First-principles data

[GGA-PBE] hexagonal Ta3NbV2N6 (P-6, hexagonal): alloy formation enthalpy from the P-6 parent compounds TaNbN2 and TaVN2 = 1.081 meV/atom